CuPtHf [Cmcm] | r2SCAN | Drude plasma energy ħΩ_p: 4.70 eV | Fermi-surface rms average of v_F: 6.26 ×10⁵ m/s | interconnect figure of merit ρλ: 15.1 ×10⁻¹⁶ Ω m² | minimum plasma energy ħω_p: 3.16 eV | largest principal value of ω_p: 5.78 eV | figure of merit ρλ along the optimal transport axis: 10.7 ×10⁻¹⁶ Ω m²
SnCrAgSe2S2 [Imm2] | r2SCAN | nearest-neighbour Cr–S distance: 2.45 Å | nearest-neighbour Ag–Se distance: 2.51 Å | nearest-neighbour Ag–S distance: 2.55 Å | nearest-neighbour Cr–Se distance: 2.55 Å | nearest-neighbour Sn–S distance: 2.57 Å